DFT results

Within r2SCAN shifted to the HSE06 gap, Ag2Ba2F7 (C2/m) is found to have a refractive index at 589 nm for light polarized along b of 1.18, a refractive index at 589 nm at 3° to the c axis of 1.60 and a refractive index at 589 nm for light polarized almost perpendicular to the bc plane of 1.65.

Within r2SCAN shifted to the HSE06 gap, NpHo6O12 (R-3) is found to have an ordinary refractive index at 589 nm of 2.04 and a nc(589 nm) of 1.99.

Within r2SCAN shifted to the HSE06 gap, CsZn4(BO3)3 (P2/c) is found to have a real part of the refractive index at 589 nm with the electric field 43° off the a axis of 1.64, a refractive index at 589 nm for light polarized along b of 1.69 and a refractive index at 589 nm at 45° to the c axis of 1.70.

ReCaO4 (Pbcn) was studied in r2SCAN shifted to the HSE06 gap, where its refractive index along the a axis at 589 nm equals 1.88, its refractive index at 589 nm for light polarized along b equals 1.60 and its nc(589 nm) equals 1.98.

RbMgNpBr6 (P-31c) was studied in r2SCAN+rVV10 shifted to the HSE06 gap, where its ordinary refractive index at 589 nm equals 1.74 and its nc(589 nm) equals 1.70.

Within r2SCAN shifted to the HSE06 gap, Mg30CuCaO32 (P4/mmm) is found to have an ordinary refractive index at 589 nm of 1.66 and a nc(589 nm) of 1.67.

PbAg2SrBr6 (R-3) was studied in r2SCAN+rVV10 shifted to the HSE06 gap, where its ordinary refractive index at 589 nm equals 2.08 and its nc(589 nm) equals 2.12.

Within r2SCAN shifted to the HSE06 gap, AuK2RbO2 (Pnnm) is found to have a refractive index along the a axis at 589 nm of 1.91, a refractive index at 589 nm for light polarized along b of 1.93 and a nc(589 nm) of 1.82.